Simulation summary

When the H interstitial next to a Nb-on-Hf substitution (H_i–Nb_Hf) in monoclinic HfO2 (μ_tot(q = +1) = 1 μB, μ_tot(q = 0) = 0 μB, q = +1 in a metastable atomic configuration) is calculated with DD-r2SCAN (remark: a lower electronic state was found; one vibration describes it poorly; the host also self-traps holes; such barriers missed their lab check, and real ones can be far lower), the classical barrier for hole capture at charge state 0 (configuration-coordinate diagram) is 0.48 eV and the Marcus barrier for valence-band hole capture by the 0 charge state is 0.14 eV. When a Sn-on-Al substitution (SnAl) in sapphire (Al2O3) (μ_tot(q = +1) = 0 μB, μ_tot(q = 0) = 1 μB) is calculated with HISS (remark: one charge is never the lowest (negative U); from an extrapolated curve; such barriers missed their lab check, and real ones can be far lower), the classical electron capture barrier at charge +1 from the configuration coordinate diagram is 0.05 eV. We ran HISS on a Ga vacancy defect next to a Mg-on-Ga substitution (VGa–MgGa) in beta-Ga2O3 (on Ga bonded to 4 O at 1.84 Å on average and Ga bonded to 6 O at 2.00 Å on average, magnetization 2 μB per cell at charge -2 and 1 μB per cell at charge -3, not the lowest-energy form at charge -3) (remark: the pair isn't bound at some charges; the host also self-traps holes; its two charges lie on unlike sites; from an extrapolated curve; such barriers missed their lab check, and real ones can be far lower) and found that its classical barrier for hole capture at charge state -3 (configuration-coordinate diagram) is 0.78 eV. When P on N's site next to interstitial F in wurtzite GaN (P63mc) (net spin 1 μB at charge +2 and 0 μB at charge +1, in a metastable form at charge +1) is calculated with DFT-HSE06 (remark: it has rearranged away from the named sites; one charge is never the lowest (negative U); such barriers missed their lab check, and real ones can be far lower), the classical electron capture barrier at charge +2 from the configuration coordinate diagram is 0.84 eV, the non-radiative electron-capture barrier by Marcus theory, starting from charge state +2 is 0.28 eV, the classical barrier for hole capture at charge state +1 (configuration-coordinate diagram) is 0.25 eV and the Marcus barrier for valence-band hole capture by the +1 charge state is 0.28 eV.